Calculated properties

- Ni5Pt6Si (space group C2/m, no. 12), Ag-on-Ni substitution (Ag_{Ni}) (site 3 of 3), 1 in 15: r2SCAN spin polarization near EF -54.78 %, largest local spin magnetic moment μ_spin 1.054 μ_B